Simulation summary

RbAuGeSe<sub>3</sub> [#12] / HSE06 hybrid DFT / theoretical E<sub>gap</sub> 1.69 eV
InTi<sub>5</sub>Se<sub>8</sub> (indium titanium selenide) [#12] / r2SCAN meta-GGA / total magnetic moment per atom 0.28 μB per atom
SrGe(PO4)2 [C2/c] / r2SCAN meta-GGA / K<sub>0</sub> 86 GPa
Zr<sub>5</sub>CoPt<sub>2</sub> intermetallic [#55] / r2SCAN meta-GGA / electronic density of states at the Fermi level N(E<sub>F</sub>) 0.85 per eV per atom